Calculated properties

Calculations on F incorporated on the O sublattice (FO) (site 1 of 3) in CdZn2O3 (#9) (sublattice concentration 1/18) with r²SCAN yield an a-axis length of 5.791 Å, a lattice constant b of 10.12 Å, a c of 5.750 Å, an average distance from the dopant site to its 4 nearest neighbors of 2.225 Å and a lattice volume change on a per-atom basis of 1.415 %.

Calculations on Bi incorporated on the S sublattice (BiS) (site 2 of 2) in Hf2TaS4Se2 (#164) (sublattice concentration 1/16) with r2SCAN+D3(BJ) yield an a-axis length of 3.581 Å, a c of 18.32 Å, an average distance from the dopant site to its 3 nearest neighbors of 2.991 Å and a lattice volume change on a per-atom basis of 1.743 %.